According to r2SCAN+U, CuMn(HF2)2F2 (space group P2_1/c) has a magnetization M of 0.40 μB per atom.
According to r2SCAN, Li6NI3 (space group I4/m) has an E_f of -1.02 eV/atom.
At the r2SCAN+U level, LiTlF4 (space group I4_1/a) shows a magnetization M of 0.00 μB per atom.
According to r2SCAN, Na2MnO3 (space group C2/m) has an atomic volume of 10.3 Å³/atom.
At the r2SCAN+U+rVV10 level, Cs2MnPdCl6 (space group P4/mmm) shows an atomic volume of 25.6 Å³/atom.
According to r2SCAN, Fe5Pt3 (space group Cmmm) has a max. atomic moment of 3.21 μ_B, a spontaneous magnetization of 1.77 T, an absolute DOS spin polarization at EF of 51 % and an energy advantage of parallel spin alignment over the best alternative arrangement of 90 meV per magnetic atom.
According to HSE06, Cs2CuAs (space group Cmcm) has a calculated bandgap of 1.70 eV.
At the r2SCAN level, YbMgSi (space group Pnma) shows an atomic volume of 21.8 Å³/atom.
Experiment gives SiO2 (P3221) a shear modulus of 45 GPa (quartz, isotropic polycrystalline average) and a Young's modulus of 75.8 GPa (quartz, single crystal, whisker, 2-10 micron). At the r2SCAN level, low quartz (silica) shows a modulus of elasticity in shear of 44.2 GPa and an elastic modulus (E) of 96 GPa.
At the r2SCAN+rVV10 level, Zn3AsI3 (space group Pm) shows an E_f of -0.52 eV/atom.
According to r2SCANh, RbTlRe2O8 (space group I-4) has an E_f of -1.81 eV/atom.
At the r2SCAN level, La4O4(O2)F2 (space group Cmm2) shows a decomposition energy (negative if stable) of 101 meV per atom.
At the rev-vdW-DF2 level, Ti2N2ICl (space group Pmm2) shows an E_f of -1.48 eV/atom.
According to PBE, ScCrC2 (space group Pmmn) has a magnetization M of 0.16 μB per atom.
At the r2SCAN level, Zr6Ta3Mo2C9 (space group I4mm) (no spin) shows an atomic volume of 12.8 Å³/atom.
According to r2SCAN, LiBa2PuO6 (space group Fm-3m) has a max. atomic moment of 1.15 μ_B, a spontaneous magnetization of 0.00 T and an energy advantage of parallel spin alignment over the best alternative arrangement of -1 meV per magnetic atom.
At the HSE06 level, Cu2HgS2 (space group C2) shows a calculated smallest direct band-gap energy Eg,dir of 1.49 eV.
At the r2SCAN+rVV10 level, Mg2PoTe (space group Pbam) shows an E_f of -0.86 eV/atom.
At the r2SCAN+rVV10 level, Cs3CuCl5 (space group P-1) shows an E_f of -1.81 eV/atom.
At the PBE level, K2IrF6 (space group P-3m1) shows a calculated bandgap of 0.00 eV.
According to r2SCAN+U, CaCoF5 (space group C2/c) has a max. atomic moment of 3.11 μ_B, a spontaneous magnetization of 0.00 T and an energy advantage of parallel spin alignment over the best alternative arrangement of -30 meV per magnetic atom.
At the G0W0 with spin-orbit coupling level, Mg3OsH6 (space group Amm2) shows a calculated bandgap of 2.49 eV.
At the r2SCAN+U+rVV10 level, Ra2CrWO6 (space group P-6m2) shows a max. atomic moment of 2.34 μ_B, a spontaneous magnetization of 0.00 T and an energy advantage of parallel spin alignment over the best alternative arrangement of -58 meV per magnetic atom.
According to r2SCAN, WMoC (space group P31m) has a mass density of 12.97 g/cm³, a decomposition energy (negative if stable) of 66 meV per atom, an E_coh of 7.13 eV/atom and a total DOS at the Fermi energy of 0.58 per eV per atom.